According to OFR2, Zr_Hf^0 (site 2 of 2) in ordered Hf0.6Zr0.4S1.6Te0.4 [P-3m1, no. 164] (45-site supercell) has a DOS within ~0.4 eV of E_F of 0.248 states/eV per atom.
According to LDA, B_i^0 in Ca2IrCuN [P4/mmm, no. 123] (30-site supercell) has a DOS within ~0.4 eV of E_F of 0.333 states/eV per atom.
According to r²SCAN, InSb [Cmcm] has a DOS within ~0.4 eV of E_F of 0.376 states/eV per atom.
According to r2SCAN+SOC, Bi_Ge (next to 4 Mo and 2 Ni) in Ni2MoGe3 [Pmc2_1, no. 26] (1 out of 12) has a DOS within ~0.4 eV of E_F of 0.339 states/eV per atom.
According to LAK, Pt2Te3 [R-3m] has a DOS within ~0.4 eV of E_F of 0.281 states/eV per atom.
At the r2SCAN+D3(BJ)-ATM level, In_Sn in Ag2CuSnS4 [I-4, no. 82] (1 out of 4) shows a DOS within ~0.4 eV of E_F of 0.578 states/eV per atom.
At the r²SCAN level, V_Pd^0 (next to 2 Nb, 8 Pd and 2 Zn) in NbPd6Zn [P4/mmm, no. 123] (32-site supercell) shows a DOS within ~0.4 eV of E_F of 0.422 states/eV per atom.
At the PBEsol level, ordered HfIn0.5Al0.5 [P4/mmm, no. 123] shows a DOS within ~0.4 eV of E_F of 0.649 states/eV per atom, an arithmetic mean of the Voigt and Reuss shear moduli of 54.37 GPa, a polycrystalline Young's modulus (Hill) of 140.5 GPa, an elastic constant C11 of 190.6 GPa, an elastic constant C12 of 78.31 GPa and an elastic constant C13 of 74.16 GPa.
According to HSE06, Fe substituting for Mo (site 3 of 4) in Hf2Mo2C3Si [P3m1] (8.33% Fe) has a DOS within ~0.4 eV of E_F of 0.278 states/eV per atom.
According to HSE06, a neutral In vacancy in NiAuIn4 [P4/mmm] (24-atom cell) has a DOS within ~0.4 eV of E_F of 0.333 states/eV per atom.
At the BEEF-vdW level, Ga_Zn (site 3 of 3) in ordered Mg0.25Zn0.75Cu [P4/mmm, no. 123] (1 out of 12) shows a DOS within ~0.4 eV of E_F of 0.251 states/eV per atom.
At the PBEsol level, IrIn2BiO8 [Cmmm] (remark: not the ground state) shows a DOS within ~0.4 eV of E_F of 0.282 states/eV per atom, a DOS spin polarization near E_F of 11.42 %, an arithmetic mean of the Voigt and Reuss shear moduli of 63.54 GPa, a polycrystalline Young's modulus (Hill) of 168.4 GPa, a maximum spin magnetic moment on a single atom of 0.661 Bohr magnetons and a Voigt-Reuss-Hill Poisson ratio ν_VRH of 0.325.
According to r²SCAN, Fe_Ga in V8Ga2C3N3 [P-3m1, no. 164] (16.7% Fe doping) (remark: doubtful) has a DOS within ~0.4 eV of E_F of 0.551 states/eV per atom, a DOS spin polarization near E_F of 8.03 %, a total spin magnetic moment of the cell of 2.739 Bohr magnetons and a maximum spin magnetic moment on a single atom of 3.059 Bohr magnetons.
At the HSE12s level, Ti3Pd5 [P4/mmm, no. 123] shows a DOS within ~0.4 eV of E_F of 0.502 states/eV per atom.
According to r²SCAN, Ag_Rh in cubic Laves phase YbRh2 (1 out of 16) (remark: 4f moments left out) has a DOS within ~0.4 eV of E_F of 0.821 states/eV per atom, a total spin magnetic moment of the cell of 0.001 Bohr magnetons and a maximum spin magnetic moment on a single atom of 0.000 Bohr magnetons.
At the r2SCAN+rVV10 level, hexagonal palladium silicide shows a DOS within ~0.4 eV of E_F of 0.207 states/eV per atom.
At the mBEEF level, V_Ta^0 (next to 2 As and 4 P) in Ta2Nb4As3P3 [Imm2, no. 44] (48-site supercell) shows a DOS within ~0.4 eV of E_F of 0.368 states/eV per atom.
According to TM, SrCaInN [Cmcm, no. 63] has a DOS within ~0.4 eV of E_F of 0.371 states/eV per atom.
According to PBEsol, Cd substituting for Fe in tetragonal Fe2B [I4/mcm] (1 in 16) has a DOS within ~0.4 eV of E_F of 0.843 states/eV per atom, a DOS spin polarization near E_F of -15.12 %, a total spin magnetic moment of the cell of 25.08 Bohr magnetons and a maximum spin magnetic moment on a single atom of 1.920 Bohr magnetons.
At the r2SCAN+rVV10 level, Pb substituting for In in AuAg3In [R3m] (1 in 7) shows a DOS within ~0.4 eV of E_F of 0.284 states/eV per atom.
At the r2SCAN+rVV10 level, Pd_Cu (next to 4 Ag and 8 Al) in AgCu3Al12 [Fmmm, no. 69] (1 out of 6) shows a DOS within ~0.4 eV of E_F of 0.283 states/eV per atom.
According to LDA (VWN), Ca substituting for In in L12 Pt3In [Pm-3m] (1 in 8) has a DOS within ~0.4 eV of E_F of 0.722 states/eV per atom.
According to SCAN+rVV10, V_Ir^0 in Ir2Al3 [P-3m1, no. 164] (45-site supercell) has a DOS within ~0.4 eV of E_F of 0.451 states/eV per atom.
At the N12 level, Cd_Ga in ScRu2Ga2 [P4/mbm, no. 127] (1 out of 12) shows a DOS within ~0.4 eV of E_F of 0.452 states/eV per atom.